Computed values

Ba2Al (I4/mmm) | r2SCAN+rVV10 | states at the Fermi level per eV per atom of its element (Ba 5d): 0.46 | states at the Fermi level per eV per atom of its element (Al 3p): 0.58
LaMn$_2$SiN (Cmcm, No. 63) | r²SCAN | elastic constant (C11): 185 GPa | elastic constant (C12): 44.6 GPa | elastic constant (C13): 76.6 GPa | elastic constant (C22): 193 GPa | elastic constant (C23): 32.2 GPa | elastic constant (C33): 184 GPa
Sc$_4$O$_4$S$_3$ (Amm2, No. 38) | r²SCAN | bulk over shear modulus: 2.35 | longitudinal sound speed: 7.13 km/s | transverse sound speed: 3.72 km/s | mean sound speed: 4.16 km/s | Debye temperature: 512 K | minimum lattice thermal conductivity: 1.4 W/(m K)
CaAgAu (C2/m) | r²SCAN | mean Bader charge (Ca): 1.43 e | mean Bader charge (Ag): -0.45 e | mean Bader charge (Au): -0.99 e
MgAl (P4/mmm, No. 123) | r²SCAN | mean Bader basin volume (Mg): 6.8 Å³ | mean Bader basin volume (Al): 30.9 Å³
K$_2$Li$_4$SbAs (Pmm2, No. 25), 121Sb Mössbauer spectrum | r²SCAN | isomer shift against InSb (Sb): 1.76 mm/s | quadrupole coupling (Sb): -4.09 mm/s | field gradient Vzz (Sb): 9.33 ×10²¹ V/m² | field gradient's asymmetry (Sb): 0.88
Ba4RhIr2O10 (Cmc21) | r²SCAN | mean electron effective mass: 4.80 m_e
Ca$_5$As$_8$ (C2/m, No. 12) | r2SCAN+rVV10 | hole mass (along a): 0.23 m_e | hole mass (along b): 0.65 m_e | hole mass (normal to the ab plane): 1.2 m_e
CrNbO$_4$ (C2/m, No. 12) | r2SCAN+U | mean Bader charge (Cr): 1.92 e | mean Bader charge (Nb): 2.84 e | mean Bader charge (O): -1.19 e
BaCu$_2$O$_4$ (I4$_1$/a, No. 88) | r²SCAN | electron density of states mass: 24 m_e | effective density of conduction states at 300 K: 2.9e+21 per cm³ | distance to the next conduction band: 0.00 eV | hole mass: 7.3 m_e | hole density of states mass: 21 m_e | effective density of valence states at 300 K: 2.4e+21 per cm³
FeSn$_3$ (I4$_1$/acd, No. 142) | r²SCAN | field gradient Vzz (Fe): -2.79 ×10²¹ V/m² | field gradient's asymmetry (Fe): 0.04
Y$_3$Pd$_{12}$Ga (P4/mmm, No. 123) | r²SCAN | mean Bader charge (Y): 1.73 e | mean Bader charge (Pd): -0.49 e | mean Bader charge (Ga): 0.67 e